Computed values

Formula	System	Theory	Result
indium phosphide	F(P) defect, neutral, F relaxed off the site, like an interstitial beside a vacancy	DFT (PBEsol)	d(F–In) for the 2 closest In neighboring F or its starting site 2.24 Å; interatomic distance from F to its 3rd nearest In among the neighbours of F and of its original site 2.99 Å; d(F–In) for the 4th closest In atom among the neighbours of F and of its initial site 2.99 Å
bixbyite indium oxide	F(i) defect, charge -1	DFT (PBEsol)	radial distance R of the 3 nearest In atoms from F 2.23 Å; stretching force constant between fluorine and each of its 3 nearest indium atoms 3.1 eV/Å²; radial distance R of the 3 nearest O atoms from F 2.44 Å; stretching force constant between fluorine and each of its 3 nearest oxygen atoms 4.3 eV/Å²; interatomic distance r(F–In) to the 4th closest In atom 2.45 Å; k_stretch(F–In) for the 4th nearest In -0.1 eV/Å²